Calculated properties

Q: What does hybrid DFT (HSE06) give for cubic Co₂GaGe (#225) (+3% (001) biaxial strain)?
A: The cell volume per atom is 12.3 Å3/atom.

Q: What does DFT-PBEsol give for hexagonal CrB₂ (#194)?
A: The density of states N(E) averaged over approximately E_F ± 0.4 eV is 0.377 states/eV per atom.

Q: What does DFT-PBEsol give for trigonal SrV₂PdS₈ (#147) (remark: without LO-TO splitting)?
A: The top zone-centre optical mode is 522 cm^-1.

Task: estimate the DFT (r2SCAN) result for orthorhombic Li₂MgCdBiSb (#25).
Answer: cell volume per atom 25.5 Å3/atom

Q: What does r2SCAN-L give for tetragonal PbGeP₂ (#122) (using the CdGeP₂ cell parameters)?
A: The calculated band gap is 0.00 eV.

Q: What does DFT (r2SCAN) give for tetragonal ThNBr (#129)?
A: The cell volume per atom is 22.5 Å3/atom.

Q: What does SevenNet-l3i5 (machine-learned potential) give for Na2ScInI4Br2 (P-1) (remark: without LO-TO splitting)?
A: The top zone-centre optical mode is 190 cm^-1.

Q: What does hybrid DFT (HSE06) give for tetragonal BaGa₃Al₄ (#123)?
A: The calculated band gap is 0.00 eV.

Task: estimate the B3LYP result for hexagonal Mg₂CdBN₃ (#194).
Answer: calculated band gap 1.18 eV

Q: What does DFT (r2SCAN) give for BiGaO3 (Pmc21)?
A: The κ_l,avg (300 K) is 3.329 W/m·K and the κ_l,avg (300 K, no isotope scattering) is 3.331 W/m·K.

Q: What does N12 give for monoclinic MgFe₂O₃ (#12) (at 3 GPa) (remark: not the ground state)?
A: The density of states N(E) averaged over approximately E_F ± 0.4 eV is 0.627 states/eV per atom and the largest atomic spin magnetic moment is 3.295 Bohr magnetons.

Task: estimate the rSCAN result for tetragonal B₃N₂P (#119) (remark: doubtful).
Answer: direction-averaged hole mass m_h (harmonic mean) 0.282 m_e